r2SCAN with HSE06 band edges gives the Ni_Hf defect in hafnium(IV) oxide in P42/nmc (remark: this method missed its lab check on levels) a zero-phonon line for electron capture in charge state -1 of 4.27 eV, a lattice relaxation energy for electron capture by the -1 charge state of 1.47 eV, an average phonon energy for electron capture in charge state -1 of 41 meV, a Huang–Rhys factor S (lower bound, electron capture, q = -1) of 36.3, a classical electron capture barrier ΔEb (initial charge -1) of 1.33 eV and a luminescence band width at 300 K for capture of an electron by the defect with charge -1 of 0.71 eV.
optB88-vdW on rev-vdW-DF2 geometries predicts that an ordered monolayer of the carboxylic acid C12H22O2 (R-COOH → RCOO* + H*, R = undec-10-enyl, H* on a surface anion) on clean monoclinic WO3(001) (1.84 molecules per nm², 1 per cell) (remark: not checked against measurements; protons moved, so the layer isn't quite the equation's product) has a reaction energy per molecule relative to the uncoated surface and gas-phase molecules (negative = favorable) of -2.41 eV.